{"compound": "α-Al₂O₃", "system": "In atom occupying an Al lattice site (In_Al), spin magnetic moments of 0 and 1 μB in charge states 0 and -1, respectively", "method": "DD-r2SCAN", "remark": "one charge is never the lowest (negative U); from an extrapolated curve; such values missed their lab check", "relaxation energy in charge state -1, from the equilibrium geometry of charge state 0 [eV]": 1.63, "Huang–Rhys factor S for relaxation in charge state -1 from the geometry of charge state 0": 34}
{"compound": "hexagonal GeO₂", "system": "vacancy on the O sublattice (V_O), total magnetic moment 1 μB for q = +1 and 0 μB for q = 0, metastable configuration at q = +1", "method": "r²SCAN", "remark": "one charge is never the lowest (negative U); from an extrapolated curve; such values missed their lab check", "relaxation energy in charge state +1, from the equilibrium geometry of charge state 0 [eV]": 0.89, "Huang–Rhys factor S for relaxation in charge state +1 from the geometry of charge state 0": 38}